Simulation summary

Calculations on a C atom (in C4H11HfO3; bonded to 2 H, O and C; one of 2 alike) of the adsorbed product of the step O-Hf(OEt)3* + H2O → O-Hf(OH)(OEt)2* + EtOH (earlier: Hf(OEt)4 monomer binds at O-H and loses OEt as EtOH) on α-cristobalite SiO2(101) surface with 4.9 single silanol groups per nm² (coverage 0.61 × 10¹⁴ cm⁻²) with HSE06 ΔSCF on r2SCAN+rVV10 geometries (remark: not checked against measurements; the product may have lower forms) yield a core-level C 1s binding-energy shift (relative to C bonded to 2 H, O and C in gaseous Hf(OEt)4) of -0.09 eV.
With r2SCAN meta-GGA, we obtain for a free-standing 1.78 nm thick (10-11) film of Ti [P63/mmc] (16 atomic layers, both faces Ti-terminated and cut 0.37 Å above the next layer, 300 K, current along [1-210], by projection on atomic spheres) (remark: magnetic here, unlike the bulk, perhaps spuriously; functionals differ widely on its moments) a proportion of the total ballistic conductance G_bal in atomic plane 1, counting from the top of 5.2 %, a proportion of the total ballistic conductance G_bal in atomic plane 2, counting from the top of 7.0 %, a proportion of the total ballistic conductance G_bal in atomic plane 3, counting from the top of 5.2 %, a proportion of the total ballistic conductance G_bal in atomic plane 4, counting from the top of 5.4 %, a proportion of the total ballistic conductance G_bal in atomic plane 5, counting from the top of 6.6 % and a proportion of the total ballistic conductance G_bal in atomic plane 6, counting from the top of 6.7 %.
With r2SCAN on HSE06 geometries, we obtain for the Si–N complex (Si_{Al}–N_{i}) in aluminum nitride (spin-1/2 center with charge +1, near-Cs symmetry) a net spin magnetization summed over all Al sites of 0.05 electrons, a net spin magnetization summed over all N sites of 0.94 electrons and a net spin magnetization summed over all Si sites of 0.01 electrons.
With HSE06 at r2SCAN's lattice, we obtain for the Ca–Si complex (Ca_{Ga}–Si_{Ga}) in gallium nitride (charge 0, C1 symmetry, local vibrational mode: the 2nd highest of 9, mainly a stretch of N-Si) a wave number within the harmonic approximation of 798 cm⁻¹.
With HSE06 hybrid DFT, we obtain for interstitial H (charge 0; as H on metal; nearest metals Zn at 1.7 Å, Zn at 1.8 Å, Ga at 2.9 Å, In at 3.0 Å and Zn at 3.1 Å) in amorphous In-Ga-Zn oxide (In:Ga:Zn = 5:1:6) (remark: not checked against measurements; a learned potential made the glass; the structure isn't a minimum in HSE06) an energy gained per defect on disproportionation into the two neighbouring charge states, positive if this form is never stable, hydride only at -1 of 2.73 eV.
With HSE06 hybrid DFT, we obtain for Ta on Hf's site in HfO2 [Pca21] (charge 0, spin 1/2, about C1 symmetry, nucleus: Ta with 7 O at 2.02 to 2.25 Å, part of the defect and with the most spin) (remark: transition-metal guests' couplings missed their lab check; the electron may be partly the host's own; the orbital term is left out, and may be large; the isotropic part lacks core polarization; in a test radical the isotropic part was over 25% off the all-electron value) an A_dip(¹⁸¹Ta) (A∥ = A_iso + 2A_dip) of -76.3 MHz.
Calculations on the band of the O-H stretch of weakly hydrogen-bonded OH bonded to two Al (the lower in wavenumber of 2 such; one mode per cell) at the reacting site before the step O-SiMe3* + Al2Me6 → O-Al2Me5* + SiMe4 (earlier: SiMe3(NMe2) binds at O-H and loses NMe2 as HNMe2) on hydroxylated α-Al2O3(0001) with a bridging OH density of 15.3 nm⁻² (supercell cross-section 1.4 nm²) with r2SCAN+rVV10 (remark: such values missed their lab check in r2SCAN+rVV10; rough for a hydrogen-bonded group) yield an anharmonic frequency (Morse estimate) of 3662 cm⁻¹.
Calculations on an O vacancy with added H near the interface of monoclinic HfO2(001) on amorphous SiO2 (within monoclinic HfO2, 0.7 Å away from interface no. 1) with HSE06 hybrid DFT (remark: one site in one model; its rebonding leaves an atom further out short of a bond) yield a net spin moment, q = -1 of 0.00 μ_B, a shortest bond length of the H atom, to Hf, charge state -1 of 1.886 angstrom and an IAO partial charge on H (charge state -1) of -0.30 e.
Calculations on grain-boundary diffusion of Mn along the (11-22)[1-100] symmetric tilt boundary of hcp Ru with r2SCAN meta-GGA (remark: this method missed its lab check) yield a ΔE_sub of Mn relative to the most stable Mn state there of 0.00 eV, a ΔE(Mn_Ru–V_Ru) vs. the lowest-energy Mn configuration there of 2.20 eV and a ΔE_int for Mn (interstitial or interstitialcy, relative to the most stable Mn state there) of 3.14 eV.
With r2SCAN with a full core hole, we obtain for an O atom (neighbours In at 2.05 Å (which has 4 O), In at 2.07 Å (5 O), In at 2.11 Å (5 O); 2.75 Å from the defect) at an O vacancy (charge 0; the missing O was bonded to 3 In; nearest metals In at 1.9 Å, In at 2.5 Å, In at 2.5 Å, In at 3.1 Å and In at 3.3 Å) in amorphous indium zinc oxide with an atomic In:Zn ratio of 5:1 (remark: such values missed their lab check; a learned potential made the glass; it may ionize in a larger cell) an O K-edge XAS onset shift vs. the same atom in the defect-free structure of -0.36 eV and an O K-edge absorption centroid shift relative to the same atom without the defect of 0.01 eV.
Calculations on the recoil ejection of Ti from the surface of bare TiN(111), ending in Ti (kick along the outward normal to the Ti atom, which has 3 Ti-N bonds to the surface and is outermost, 0.93 nm² cell at 0 K, one trajectory after a recoil of 7.34 eV) with r2SCAN molecular dynamics yield a restoring force on the titanium atom at t = 93.53 fs of 1.12 eV/Å, a restoring force on the titanium atom at t = 113.18 fs of 0.73 eV/Å and a restoring force on the titanium atom at t = 138.44 fs of 0.45 eV/Å.
Calculations on the initial complex of HfI4 with In(CH3)3 on the gas-phase ligand-exchange pathway to Hf(CH3)I3 + In(CH3)2I (singlet state) with PW6B95-D3(BJ)//ωB97X-D3(BJ) (remark: not checked against measurements) yield a relative enthalpy at 298 K (vs. separated reactants) of -47.5 kJ/mol.
With r2SCAN+rVV10, we obtain for the band of the twist of SiH2 bonded to Cl and Si (one mode per cell) at the reacting site after the step SiH3Cl(g) → SiH2Cl* + H* (at the two atoms of one dimer (bare Si and bare Si)) on clean Si(001)-(2×1) surface (supercell cross-section 2.4 nm²) (remark: not checked against measurements; the product may have lower forms) an out-of-plane IR intensity per cell of 0.8 km/mol.
Calculations on the reaction Ti(N(CH3)2)3(Cp)* → Ti(cyclo[CCHCHCHCH])(N(CH3)2)3* + H* on Si-terminated C54-TiSi2(111) precovered with 7.7 CH3 per nm² (1.82 nm² cell) with harmonic transition-state theory on optB88-vdW//rev-vdW-DF2 (remark: the same calculation in rev-vdW-DF2 missed its lab check on clean surfaces' barriers; the surface itself rearranges; an adsorbed state may be short-lived; the barrier may be too high, as the path starts above the reactants' lowest state; the layer rearranges into a higher form than its reference, and a lower one may exist; may be too fast, as any rise to the separated fragments isn't counted) yield a base-10 logarithm of the forward reaction rate constant in s⁻¹ at 200 °C of -21.0, a base-10 logarithm of the forward reaction rate constant in s⁻¹ at 300 °C of -15.5 and a base-10 logarithm of the forward reaction rate constant in s⁻¹ at 400 °C of -11.6.
With r2SCAN meta-GGA, we obtain for In-site-doped InGaZnO4 (R3m, Ge/(Ge + In) = 4 at.%, N_Ge = 4.9×10²⁰ cm⁻³) (crystalline, separate Ga and Zn layers, periodic dopants (q = 0), undoped r2SCAN cell, w/o SOC) (remark: not checked against measurements) a Fermi level position above the conduction band edge of the undoped host in the rigid-band approximation (RBA) at the same electron count of 0.788 eV and a N(EF) of the undoped host with rigid bands filled to the same electron concentration of 1.1e+21 per eV per cm³.
With PW6B95-D3(BJ)//ωB97X-D3(BJ), we obtain for the initial complex formed between Si(OCH3)(OH)3 and H2O in the gas phase before protolytic cleavage to Si(OH)4 and CH3OH (singlet state) (remark: not checked against measurements) a relative enthalpy at 298 K (vs. separated reactants) of -28.3 kJ/mol.
Calculations on an O atom (neighbours Ga at 1.87 Å (which has 4 O), Ga at 1.88 Å (4 O), In at 2.21 Å (5 O)) in a-InGaZnO4 model prepared by cooling at 3 K/ps (quenched, defect-free, sample ID 6, 1 eV broadening applied, energy calibrant: measured ZnO peak) with r2SCAN with a full core hole (remark: not checked against measurements; a learned potential made the glass) yield an absolute height of the 1st of 2 peaks in the oxygen K-edge absorption spectrum of 0.91 Mb and an O K-edge XANES peak height (absolute cross section, 2nd of 2 peaks) of 1.10 Mb.
With transition-state theory on rev-vdW-DF2//r2SCAN+rVV10, we obtain for the reaction PH3(g) → PH2* + H* (dissociative adsorption; PH2 goes to the Ga atom and H to the As atom) at two bonded surface atoms (bare Ga and bare As) on bare GaAs(110) with an in-plane strain of +1.5% (periodic surface cell, 1.39 nm²) (remark: r2SCAN+rVV10 missed its lab check on barriers) a log10(rate/s⁻¹) per free site from the gas at 1 Torr, 400 °C of -2.4, a log10(rate/s⁻¹) per free site from the gas at 1 Torr, 550 °C of -1.5, a log10(rate/s⁻¹) per free site from the gas at 1 Torr, 700 °C of -0.8, a log k (base 10, s⁻¹) referenced to the adsorbed state, T = 400 °C of 3.3, a log k (base 10, s⁻¹) referenced to the adsorbed state, T = 550 °C of 4.9 and a log k (base 10, s⁻¹) referenced to the adsorbed state, T = 700 °C of 6.1.
Calculations on the B–vacancy complex (B_{Si}–V_{N}) in β-silicon nitride [P6_3/m] (3-fold Si-coordinated N site, mean distance 1.73 Å, total magnetic moment 1 μB for q = +1 and 0 μB for q = 0) with HSE06 + one-dimensional multiphonon theory (remark: one charge is never the lowest (negative U); from an extrapolated curve; such values missed their lab check badly, and real capture can be far faster) yield a hole capture cross-section σp at 300 K via direct multiphonon emission, defect charge q = 0 before capture of 4.2e-17 cm², a hole capture cross-section σp at 150 K via direct multiphonon emission, defect charge q = 0 before capture of 3.1e-17 cm², a hole capture cross-section σp at 450 K via direct multiphonon emission, defect charge q = 0 before capture of 5.4e-17 cm², a nonradiative hole capture coefficient at 300 K, direct multiphonon emission, for a centre initially in charge state 0 of 4.8e-10 cm³/s and an activation energy of the hole capture cross section near 300 K for charge state 0 of 0.02 eV.
With r2SCAN+rVV10//rev-vdW-DF2, we obtain for CoH(PF3)4 on Si-terminated CoSi2(111) with 6.1 preadsorbed Si atoms per nm² (cell cross-section 1.49 nm^2) (remark: the same calculation in rev-vdW-DF2 missed its lab check on clean surfaces) an adsorption energy (negative values indicate binding) of -0.75 eV and a shift in adsorption energy vs. the clean surface (positive if weaker) of -0.14 eV.
Calculations on AlH(CH3)2 adsorbed on an Al/Sc-terminated Al3Sc(111) slab already carrying 2.5 Me-amd per nm² (2.03 nm² cell, Me-amd: N,N'-dimethylacetamidinate) with RPBE//rev-vdW-DF2 (remark: the same calculation in rev-vdW-DF2 missed its lab check on clean surfaces; an adsorbed state may be short-lived; the clean surface's cell may differ in width) yield a shift in adsorption energy vs. the clean surface (positive if weaker) of 1.40 eV.
Calculations on the aqueous-phase intermediate of Si-N bond breaking in cluster Si(OH)3-NH2 (Si3N4 model) by OH⁻ (6 further explicit waters, etchant at 1 mol/L, associative path; at this point: adduct) with ωB97M-V/SMD//B3LYP-D4 yield a WBI(Si–N_leaving) of 0.36, an IAO partial charge of the central Si of 1.82 e and an IAO partial charge of the leaving nitrogen atom of -0.76 e.
Calculations on Al(111) with adsorbed N2 and no other surface species or termination layer (adsorbed without dissociation, 0.91/nm²) with r2SCAN+rVV10 yield a ΔΦ of -0.02 eV.
Calculations on an O atom (bonded to 3 Ga; 3.56 Å from the defect) at interstitial H (charge +1; as a hydroxyl; nearest metals Ga at 2.4 Å, Ga at 2.4 Å, Ga at 2.6 Å, Ga at 2.7 Å and Ga at 3.4 Å) in amorphous Ga2O3 with HSE06 on r2SCAN geometries (remark: such values missed their lab check; a learned potential made the glass) yield a NQCC C_Q for ¹⁷O of -5.44 MHz.